r2SCAN meta-GGA run on BaSi2As2 in P4_2mc finished: dE_g/dT at room temperature = -0.08 meV/K, zero-point renormalization of the band gap = -33 meV, E_g(300 K) − E_g(static lattice) = -42 meV, ΔE_g (0 K → 300 K) = -9 meV, mean ε_∞ = 10.80
r2SCAN meta-GGA run on ordered MgTe0.5S0.5 in I-42d finished: electron-phonon contribution to the band gap temperature coefficient at room temperature (fixed lattice) = -1.10 meV/K, explicit (electron-phonon) part of the zero-point shift of E_g = -204 meV, phonon-induced band gap shift at room temperature (fixed lattice, including zero-point motion) = -435 meV
r2SCAN meta-GGA run on CuInGa4Se8 in P-42m finished: dE_g/dT at room temperature = -0.54 meV/K, zero-point renormalization of the band gap = -80 meV, E_g(300 K) − E_g(static lattice) = -201 meV, ΔE_g (0 K → 300 K) = -121 meV, mean ε_∞ = 7.90
r2SCAN meta-GGA run on bromellite (BeO) finished: electron-phonon contribution to the band gap temperature coefficient at room temperature (fixed lattice) = -0.40 meV/K, explicit (electron-phonon) part of the zero-point shift of E_g = -762 meV, phonon-induced band gap shift at room temperature (fixed lattice, including zero-point motion) = -810 meV
r2SCAN meta-GGA run on half-Heusler TiRhSb finished: dE_g/dT at room temperature = -0.20 meV/K, zero-point renormalization of the band gap = -40 meV, E_g(300 K) − E_g(static lattice) = -79 meV, ΔE_g (0 K → 300 K) = -39 meV, mean ε_∞ = 17.30
r2SCAN meta-GGA run on tetragonal zircon BiVO4 in I41/amd finished: dE_g/dT at room temperature = -0.47 meV/K, zero-point renormalization of the band gap = -371 meV, E_g(300 K) − E_g(static lattice) = -451 meV, ΔE_g (0 K → 300 K) = -80 meV, mean ε_∞ = 5.30
r2SCAN meta-GGA run on Ho(OH)2Cl in P21/m (remark: 4f levels left out) finished: electron-phonon contribution to the band gap temperature coefficient at room temperature (fixed lattice) = -0.73 meV/K, explicit (electron-phonon) part of the zero-point shift of E_g = -398 meV, phonon-induced band gap shift at room temperature (fixed lattice, including zero-point motion) = -522 meV
r2SCAN meta-GGA run on Na3In(PO4)2 in C2/m finished: dE_g/dT at room temperature = -1.45 meV/K, zero-point renormalization of the band gap = -686 meV, E_g(300 K) − E_g(static lattice) = -951 meV, ΔE_g (0 K → 300 K) = -265 meV, mean ε_∞ = 2.60
r2SCAN meta-GGA run on Ba2AlSbO6 in Fm-3m finished: electron-phonon contribution to the band gap temperature coefficient at room temperature (fixed lattice) = -0.38 meV/K, explicit (electron-phonon) part of the zero-point shift of E_g = -363 meV, phonon-induced band gap shift at room temperature (fixed lattice, including zero-point motion) = -412 meV
r2SCAN meta-GGA run on Hf2ON2 in I4/mmm finished: electron-phonon contribution to the band gap temperature coefficient at room temperature (fixed lattice) = -0.20 meV/K, explicit (electron-phonon) part of the zero-point shift of E_g = -229 meV, phonon-induced band gap shift at room temperature (fixed lattice, including zero-point motion) = -260 meV
r2SCAN meta-GGA run on GaAl3N4 in Cm finished: electron-phonon contribution to the band gap temperature coefficient at room temperature (fixed lattice) = -0.39 meV/K, explicit (electron-phonon) part of the zero-point shift of E_g = -326 meV, phonon-induced band gap shift at room temperature (fixed lattice, including zero-point motion) = -385 meV
r2SCAN meta-GGA run on SrTiO3 (strontium titanium oxide) in P2_1/m finished: electron-phonon contribution to the band gap temperature coefficient at room temperature (fixed lattice) = -1.08 meV/K, explicit (electron-phonon) part of the zero-point shift of E_g = -797 meV, phonon-induced band gap shift at room temperature (fixed lattice, including zero-point motion) = -968 meV
r2SCAN meta-GGA run on Cd2Ge2AsP3 in C2 finished: electron-phonon contribution to the band gap temperature coefficient at room temperature (fixed lattice) = -0.20 meV/K, explicit (electron-phonon) part of the zero-point shift of E_g = -38 meV, phonon-induced band gap shift at room temperature (fixed lattice, including zero-point motion) = -77 meV
r2SCAN meta-GGA run on ordered Mg0.5Zn0.5O in Pmc2_1 finished: electron-phonon contribution to the band gap temperature coefficient at room temperature (fixed lattice) = -0.48 meV/K, explicit (electron-phonon) part of the zero-point shift of E_g = -371 meV, phonon-induced band gap shift at room temperature (fixed lattice, including zero-point motion) = -453 meV
r2SCAN meta-GGA run on Sr2GeO4 in P2_1/c finished: dE_g/dT at room temperature = -1.62 meV/K, zero-point renormalization of the band gap = -824 meV, E_g(300 K) − E_g(static lattice) = -1133 meV, ΔE_g (0 K → 300 K) = -309 meV, mean ε_∞ = 3.20
r2SCAN meta-GGA run on InAl3P4 in P-43m finished: dE_g/dT at room temperature = -0.35 meV/K, zero-point renormalization of the band gap = -87 meV, E_g(300 K) − E_g(static lattice) = -156 meV, ΔE_g (0 K → 300 K) = -69 meV, mean ε_∞ = 7.80
r2SCAN meta-GGA run on Ag2MgSnS4 in I-4 finished: lattice dilation term of the bandgap temperature coefficient at room temperature = -0.04 meV/K, thermal-expansion term of the zero-point band-gap renormalisation = -11 meV, ΔE_g(300 K) from thermal expansion (incl. zero-point) = -16 meV
r2SCAN meta-GGA run on ordered Hf0.5Zr0.5O2 in P2_1 finished: lattice dilation term of the bandgap temperature coefficient at room temperature = -0.04 meV/K, thermal-expansion term of the zero-point band-gap renormalisation = -17 meV, ΔE_g(300 K) from thermal expansion (incl. zero-point) = -23 meV
r2SCAN meta-GGA run on AgInS2 (silver indium sulfide) in R-3m finished: electron-phonon contribution to the band gap temperature coefficient at room temperature (fixed lattice) = -0.05 meV/K, explicit (electron-phonon) part of the zero-point shift of E_g = -52 meV, phonon-induced band gap shift at room temperature (fixed lattice, including zero-point motion) = -57 meV
r2SCAN meta-GGA run on BaCa2MgSi2O8 in P-3 finished: lattice dilation term of the bandgap temperature coefficient at room temperature = -0.26 meV/K, thermal-expansion term of the zero-point band-gap renormalisation = -65 meV, ΔE_g(300 K) from thermal expansion (incl. zero-point) = -116 meV
r2SCAN meta-GGA run on clinoenstatite-type MgGeO3 finished: dE_g/dT at room temperature = -0.85 meV/K, zero-point renormalization of the band gap = -584 meV, E_g(300 K) − E_g(static lattice) = -709 meV, ΔE_g (0 K → 300 K) = -125 meV, mean ε_∞ = 3.20
r2SCAN meta-GGA run on ordered AlSb0.75As0.25 in P-43m finished: lattice dilation term of the bandgap temperature coefficient at room temperature = -0.03 meV/K, thermal-expansion term of the zero-point band-gap renormalisation = -10 meV, ΔE_g(300 K) from thermal expansion (incl. zero-point) = -13 meV
r2SCAN meta-GGA run on wurtzite-stannite Cu2HgGeS4 in Pmn2_1 finished: lattice dilation term of the bandgap temperature coefficient at room temperature = -0.14 meV/K, thermal-expansion term of the zero-point band-gap renormalisation = -26 meV, ΔE_g(300 K) from thermal expansion (incl. zero-point) = -54 meV
r2SCAN meta-GGA run on zircon-type LaVO4 finished: electron-phonon contribution to the band gap temperature coefficient at room temperature (fixed lattice) = -0.58 meV/K, explicit (electron-phonon) part of the zero-point shift of E_g = -434 meV, phonon-induced band gap shift at room temperature (fixed lattice, including zero-point motion) = -533 meV